{"compound": "ScSi in contact with SiGe(110)", "method": "r²SCAN with HSE06 band edges", "n-type Schottky barrier [eV]": 0.758, "p-type Schottky barrier [eV]": 0.276}
{"compound": "P213 RhSi(100) on Fm-3m KBr(100)", "method": "r²SCAN+rVV10", "remark": "this method failed a lab check: work of separation", "work of separation [J/m²]": 0.642}
{"compound": "TaN(100) (Fm3̄m)/Ba₂ZrO₄(001) (I4/mmm), coincidence cell 2", "method": "r²SCAN+rVV10 with HSE06 band edges", "remark": "this method failed a lab check: a barrier's change between two metals on one substrate", "n-type Schottky barrier [eV]": 0.287, "p-type Schottky barrier [eV]": 4.32}
{"compound": "W(110) (Im3̄m) with a ScSi(111) (Cmcm) overlayer, coincidence cell 2", "method": "r²SCAN+rVV10", "work of separation [J/m²]": 3.81, "shortest distance across the interface [angstrom]": 2.47, "work function difference (ScSi minus W) [eV]": -0.883}
{"compound": "Cu₂MgSiS₄(010) (Pmn2₁)/MgO(100) (Fm3̄m) heterojunction", "method": "r²SCAN+rVV10 with HSE06 band edges", "valence band offset of Cu₂MgSiS₄ with respect to MgO [eV]": 0.165, "conduction band offset of Cu₂MgSiS₄ with respect to MgO [eV]": -3.42}
{"compound": "ZrGe", "space_group": "Pnma", "method": "DFT-r2SCAN", "cell volume per atom [Å³/atom]": 18.8}
{"compound": "Ta₂C(0001) (P3̄m1) with a ZrPtGe(101) (Pnma) overlayer", "method": "r²SCAN+rVV10", "work of separation [J/m²]": 4.66, "shortest distance across the interface [angstrom]": 2.57, "work function difference (ZrPtGe minus Ta₂C) [eV]": -0.570}
{"compound": "CaGa₂As₂(101̄4) (R3̄m) with a Si(111) (Fd3̄m) overlayer, coincidence cell 2", "method": "r²SCAN+rVV10", "shortest distance across the interface [angstrom]": 2.38}
{"compound": "InP(110) (F4̄3m) with a MgTiO₃(101̄4) (R3̄) overlayer", "method": "r²SCAN+rVV10", "work of separation [J/m²]": 0.642, "shortest distance across the interface [angstrom]": 2.16, "potential step due to the interface dipole [eV]": -0.421}
{"compound": "amorphous HfO₂ covered by Bi₃Au", "method": "DFT-r2SCAN", "remark": "a learned potential made the glass", "work function Φ of the detached electrode [eV]": 4.05, "work of separation with slabs frozen at the interface geometry [J/m²]": 0.221}
{"compound": "YOBr/Mo₀.₂₅W₀.₇₅Se₂ vdW heterojunction", "method": "r²SCAN+rVV10", "interlayer binding energy [meV Å⁻²]": 13.2, "vdW gap width [angstrom]": 3.59, "interface dipole barrier [eV]": -0.0691}
{"compound": "NbO(100) (Pm3̄m) with a Zn(0001) (P6₃/mmc) overlayer", "method": "r²SCAN+rVV10", "work of separation [J/m²]": 2.55, "shortest distance across the interface [angstrom]": 2.67, "work function difference (Zn minus NbO) [eV]": 1.24}
{"compound": "GaAs(111)B (F4̄3m) with a Pr₂O₂S(0001) (P3̄m1) overlayer", "method": "r²SCAN+rVV10", "work of separation [J/m²]": 0.985, "shortest distance across the interface [angstrom]": 1.83, "potential step due to the interface dipole [eV]": -0.786}
{"compound": "Re(0001)–GaS monolayer interface", "method": "r²SCAN+rVV10", "unrelaxed interfacial cleavage energy [J/m²]": 1.10, "height of the monolayer above the substrate surface [angstrom]": 2.36, "contact work function [eV]": 5.09, "vacuum level shift on adding the 2D layer [eV]": -0.797}
{"compound": "InOF(101) (Fddd) with a TiPtSn(110) (F4̄3m) overlayer", "method": "r²SCAN+rVV10", "work of separation [J/m²]": 2.01, "shortest distance across the interface [angstrom]": 1.81, "potential step due to the interface dipole [eV]": -0.361}
{"compound": "monolayer PtTe2 on Sb(0001)", "method": "r²SCAN+rVV10", "unrelaxed interfacial cleavage energy [J/m²]": 0.310, "height of the monolayer above the substrate surface [angstrom]": 3.18, "contact work function [eV]": 4.36, "vacuum level shift on adding the 2D layer [eV]": -0.0496}